[r²SCAN+SOC] Pt3Mn in I4/mmm, #139: orbital magnetic moment of manganese with spins along c = 0.028 μB, orbital contribution to the Mn magnetic moment with spins oriented along the a axis = 0.029 μB
[r²SCAN] BaCa3Rh in P63/mmc: principal component of the electric field gradient at the barium site = -0.15 ×10²¹ V/m², EFG asymmetry (Ba) = 0.00, Ba NQCC (absolute value) = 0.873 MHz, position of the highest-frequency peak in the barium NQR spectrum = 0.437 MHz, principal component of the electric field gradient at the calcium site = -2.06 ×10²¹ V/m², EFG asymmetry (Ca) = 0.68
[r²SCAN+SOC] Ti2Cr3Fe in R-3m: magnetic anisotropy energy density = 0.065 MJ/m³, magnetocrystalline anisotropy energy = 0.0082 meV per magnetic atom, anisotropy field = 0.57 T, magnetic hardness parameter = 0.99
[r²SCAN] Fe4Ir2AlSi in P-4m2, 193Ir Mössbauer spectrum: Ir quadrupole splitting = -0.38 mm/s, principal component of the electric field gradient at the iridium site = -2.30 ×10²¹ V/m², EFG asymmetry (Ir) = 0.70
[r²SCAN+SOC] GaMn4Ti in C2/m, #12: magnetic anisotropy energy density = 0.57 MJ/m³, magnetocrystalline anisotropy energy = 0.078 meV per magnetic atom
[r²SCAN] Li2NiMn2TiO8 in C2/m: antiferromagnetic transition temperature = 70 K, magnetic transition temperature (MFA) = 149 K, asymptotic Curie temperature = -74 K, magnon bandwidth W = 41 meV, maximum magnon velocity v_max = 3.1 km/s, lowest magnon propagation speed = 1.2 km/s
[r²SCAN+U] EuSbO2I in Cmcm, #63: Curie point = 3.9 K, magnetic transition temperature (MFA) = 5.2 K, asymptotic Curie temperature = 5.2 K, magnon bandwidth W = 0.66 meV, spin wave stiffness parameter Dsw = 1.6 meV Å², exchange stiffness constant Aex = 0.04 pJ/m
[r²SCAN] Zn3Mg2SeS4 in I-4m2, #119: square root of the per-axis mean-square displacement (MSD) of Mg at 298 K = 0.114 Å, square root of the per-axis mean-square displacement (MSD) of Zn at 298 K = 0.107 Å, square root of the per-axis mean-square displacement (MSD) of Se at 298 K = 0.110 Å, square root of the per-axis mean-square displacement (MSD) of S at 298 K = 0.097 Å
[r²SCAN with HSE06 band edges] TiSrO3 in Imma, #74, Ni_Ti defect, at the defect's most favorable μ limit (remark: further charges may be stable; By its imaginary polar vibration the perfect crystal would distort at 0 K, and these numbers are for the undistorted form): defect formation energy at mid-gap = 0.21 eV
[r²SCAN] YZr4O9 in P1: Y a-axis RMS displacement at 298 K = 0.062 Å, u_rms(Y) along b at 298 K = 0.070 Å, √⟨u_c²⟩ of Y at 298 K = 0.059 Å, Zr a-axis RMS displacement at 298 K = 0.061 Å, u_rms(Zr) along b at 298 K = 0.061 Å, √⟨u_c²⟩ of Zr at 298 K = 0.060 Å
[r²SCAN+SOC] Bi2In2Se5 in P-3m1 (remark: The undoped crystal's own electrons and holes change the coefficient by 10 μV/K or more up to 10²⁰ per cm³ at 300 K, up to 10²¹ at 600 K and up to 10²¹ at 900 K, and the second set's often at heavier doping and lower temperature too. Those values, of which some even have their sign reversed, hang on the overlap, and on giving electrons and holes the same relaxation time. r2SCAN can close a real gap. HSE06 gives these bands no gap): intrinsic thermopower at 300 K with a scattering rate proportional to the density of states = 8 μV/K
[r²SCAN with HSE06 band edges] ZnCaOS in P63mc, #186, vanadium substituting for Zn (remark: further charges may be stable): (+3/+2) defect level above the top of the valence band = 0.09 eV
[HSE06] SnZnSbAs in Cc, #9, Vac_Zn defect (remark: further charges may be stable): (0/-2) defect level above the top of the valence band = 0.14 eV, (0/-2) defect level below the bottom of the conduction band = 0.37 eV
[HSE06] rhombohedral LaAlO3 in R-3c, F on O's site next to N on O's site (remark: shallow levels aren't counted): maximum stable charge = 5 e, lowest charge at which the defect is stable = 0 e
[r²SCAN shifted to the HSE06 gap] Cu4AgF7 in Imm2, #44: direct contribution to the absorption coefficient at 589 nm = 7.9 per μm
[r²SCAN+SOC] CsBa2Nb3O10 in P4/mmm: ratio of electrical conductivity to relaxation time at 900 K without doping = 8.4e-05 ×10¹⁸ per Ω m s
[r²SCAN+SOC] Bi4GeTe7 in P-3m1, electrons (remark: The undoped crystal's own electrons and holes change the coefficient by 10 μV/K or more up to 10¹⁹ per cm³ at 300 K, up to 10¹⁹ at 600 K and up to 10²⁰ at 900 K, and the second set's often at heavier doping and lower temperature too. Those values, of which some even have their sign reversed, hang on the gap, and on giving electrons and holes the same relaxation time. r2SCAN can close a real gap. HSE06 gives these bands a gap of 0.01 eV): thermopower at 900 K for a doping level of 1e+18 cm⁻³ = 2 μV/K, thermopower at 900 K for a doping level of 1e+19 cm⁻³ = -16 μV/K
[r²SCAN+SOC] Zn2InGaO5 in P63/mmc: undoped electrical conductivity over relaxation time along the a axis at 900 K = 0.00017 ×10¹⁸ per Ω m s
[r²SCAN with HSE06 band edges] Zr3Lu4O12 in P1, #1, Nb_Zr defect, site 1a: 0.39 0.69 0.86: (+1/0) defect level above the top of the valence band = 4.17 eV, donor ionization energy (+1/0) = 1.78 eV, acceptor ionization energy (0/-1) = 5.00 eV, (0/-1) defect level below the bottom of the conduction band = 0.96 eV, (-1/-2) defect level above the top of the valence band = 5.30 eV, (-1/-2) defect level below the bottom of the conduction band = 0.66 eV
[r²SCAN] Cu2IrMg3 in P-3m1, #164, 193Ir Mössbauer resonance: Ir quadrupole splitting = -0.44 mm/s, principal component of the electric field gradient at the iridium site = -2.87 ×10²¹ V/m², EFG asymmetry (Ir) = 0.00
[r²SCAN+SOC] IrInLaO6 in P-31c, #163: orbital moment μL of Ir with magnetisation parallel to [102] = -0.025 μB, orbital moment μL of O with magnetisation parallel to [102] = 0.010 μB, orbital magnetic moment of iridium with spins along [1 0 −0.15] = -0.013 μB, orbital magnetic moment of oxygen with spins along [1 0 −0.15] = 0.011 μB
[r²SCAN] KBO2 in R-3c, #167, calculated at 300 K: κL along c in a single 100 nm grain = 0.87 W/m-K
[r²SCAN+SOC] GaCo2Ge in P4/mmm, #123: orbital magnetic moment of cobalt with spins along c = 0.026 μB
[HSE06+SOC] PbYb3O in Pm-3m, #221, hole carriers: thermopower at 900 K for a doping level of 1e+18 cm⁻³ = -28 μV/K, thermopower at 900 K for a doping level of 1e+19 cm⁻³ = -9 μV/K, thermopower at 900 K for a doping level of 1e+20 cm⁻³ = 104 μV/K, thermopower at 900 K for a doping level of 1e+21 cm⁻³ = 46 μV/K